First-principles data

Within GGA-PBEsol, Mo₆MnFeAl₄C₄ [#8] is found to have a DOS near E_F (about ±0.4 eV) of 0.547 states/eV per atom, a spin polarization ratio near the Fermi energy of -18.64 % and a largest local magnetic moment (spin contribution) of 1.549 μB.